Simulation summary

Task: estimate the LDA result for hexagonal La2O3 (space group P-3m1) (+0.75% uniaxial strain along [1-100]).
Answer: elastic strain energy 0.274 meV/atom and tension-positive uniaxial stress 0.800 GPa

Q: What does BLYP give for Ge$_{2}$N$_{2}$O (space group #36) (uniaxially strained by +2% along [010], zero transverse strain)?
A: The elastic strain energy is 2.475 meV/atom and the tension-positive uniaxial stress is 2.608 GPa.

Q: What does N12 give for In2AlN3 (space group P3m1) (-1.5% uniaxial strain along [0001])?
A: The elastic strain energy is 2.729 meV/atom and the tension-positive uniaxial stress is -4.156 GPa.

Task: estimate the LDA result for InSbSSe$_{2}$ (space group #156) (shear strain of +3% between the [11-20] and [1-100] directions).
Answer: elastic strain energy 1.920 meV/atom and tangential stress 0.835 GPa

Task: estimate the MACE-MPA-0 (machine-learned potential) result for A15 Ta$_{3}$Au (space group #223) (uniaxial strain ∥ [001]: -0.5%).
Answer: elastic strain energy 0.317 meV/atom and tension-positive uniaxial stress -1.155 GPa

Task: estimate the rev-vdW-DF2 result for 3R-molybdenum(IV) sulfide (space group #160) (uniaxial strain ∥ [0001]: +1%).
Answer: elastic strain energy 0.094 meV/atom and tension-positive uniaxial stress 0.429 GPa

Task: estimate the HISS result for ZrSi2CGe2 (space group Imm2) (-1.5% biaxial strain in the (100) plane) (remark: doubtful).
Answer: elastic strain energy 6.801 meV/atom

Q: What does r²SCAN give for In4GaAs5 (space group Imm2) (-3% uniaxial strain along [100])?
A: The elastic strain energy is 6.753 meV/atom and the tension-positive uniaxial stress is -2.678 GPa.